Within r2SCAN+rVV10, amorphous 56.2La2O3·43.8HfO2 (remark: a learned potential made the glass) is found to have a density (d) of 6.996 g/cc, an elastic modulus of 86.5 GPa, a mean cation coordination number of 6.37, a mean bond length of 2.370 Å and an E_form of -3.72 eV/atom.

a-Ge25Se75 was studied in r2SCAN with HSE06's shift (remark: a learned potential made the glass; this method failed a lab check: Tauc gap, between like materials), where its theoretical optical gap E_opt from Tauc extrapolation equals 1.70 eV.